First-principles data

crystal & space group & case & experiment & method & remark & ω$_{max}$(Γ) [cm⁻¹] \\
\hline
rutile-type ruthenium(IV) oxide & - & - & highest zone-centre phonon 716 cm⁻¹ (rutile, single crystal, B2g, highest of Raman-active modes only, Raman scattering) & PBEsol & without LO-TO splitting & 715 \\
tetragonal LiRu$_{2}$B$_{2}$ & P4/mbm & - & - & MACE-MPA-0 (machine-learned potential) & without LO-TO splitting & 690 \\
tetragonal Pb$_{2}$TiHfO$_{6}$ & P4mm & - & - & MACE-MPA-0 (machine-learned potential) & without LO-TO splitting & 776 \\
orthorhombic InAlB$_{2}$N$_{4}$ & Pmm2 & - & - & r2SCAN & without LO-TO splitting & 918 \\
trigonal HfZrTiSe$_{6}$ & P312 & - & - & r2SCAN+D3(BJ) & without LO-TO splitting & 261 \\
monoclinic Sn$_{5}$S$_{2}$Te$_{3}$ & Cm & -1% (001) biaxial strain & - & PBEsol & without LO-TO splitting & 207 \\
rhombohedral CaCuZn$_{2}$ & R3m & - & - & HSE06 & without LO-TO splitting & 207 \\
CsAlSeS & Ama2 & +0.5% uniaxial strain along [001] & - & PBEsol & without LO-TO splitting & 493 \\